Computed values

Task: estimate the PBEsol on HSE06 geometries result for Br on O's site in monoclinic HfO2 (P21/c) (charge 0, spin 1/2, on the O site with 3 Hf at a mean 2.08 Å, about C1 symmetry, nucleus: Hf with 7 O at 2.04 to 2.23 Å, 3.24 Å from the atom with the most spin) (remark: hardly checked against measurements for such a metal; the orbital term is left out, and may be large; the isotropic part lacks core polarization).
Answer: Hf-177 isotropic HFCC 7.42 MHz and axial part (A∥ − A_iso)/2 of the ¹⁷⁷Hf hyperfine tensor -0.78 MHz